Task: estimate the r2SCAN+rVV10 result for Cs₂Mg₃SnAs₄ (Cm).
Answer: shear modulus 21.4 GPa, Young's modulus 53.2 GPa, Poisson ratio 0.24, density 4.23 g/cm³, hydrostatic bulk modulus 34.1 GPa and universal anisotropy index 0.49

Q: What does r2SCAN + SOC give for Fe₇Co₂ (P3̄m1)?
A: The magnetic anisotropy constant is 0.25 MJ/m³, the magnetic anisotropy energy is 0.018 meV per magnetic atom, the magnetic anisotropy field is 0.25 T, the magnetic hardness parameter is 0.22, the bound on the energy product is 445 kJ/m³ and the spin magnetisation is 2.49 T.

Q: What does r2SCAN+rVV10 give for K₂CeI₄Br₂ (C2/m)?
A: The volume is 40.2 Å³ per atom.

Task: estimate the r2SCAN+rVV10 shifted to the HSE06 gap result for Cs₂PdPo₂ (Immm).
Answer: refractive index at 589 nm (along a) 4.77, refractive index at 589 nm (along b) 3.63 and refractive index at 589 nm (along c) 2.39

Task: estimate the r²SCAN result for Sc₂RhIrIn₄ (Amm2).
Answer: states at the Fermi level per eV per atom of its element (Sc 3d) 0.63, states at the Fermi level per eV per atom of its element (Rh 4d) 0.34, states at the Fermi level per eV per atom of its element (Ir 5d) 0.35, states at the Fermi level per eV per atom of its element (In 5s) 0.043 and states at the Fermi level per eV per atom of its element (In 5p) 0.35

Q: What does r²SCAN give for YPtAl₃ (Pnma)?
A: The mean Bader basin volume (Y) is 17.1 Å³, the mean Bader basin volume (Pt) is 37.4 Å³ and the mean Bader basin volume (Al) is 13.3 Å³.

Task: estimate the r²SCAN result for BaCaCu₂As₂ (P3̄m1).
Answer: colour CIELAB (L*) 72, colour CIELAB (a*) 1, colour CIELAB (b*) 0.00 and colour CIELAB (C*) 1

Q: What does r²SCAN give for Cr₃MnIr₁₂ (P4/mmm)?
A: The mean Bader charge (Cr) is 1.14 e, the mean Bader charge (Mn) is 1.01 e and the mean Bader charge (Ir) is -0.37 e.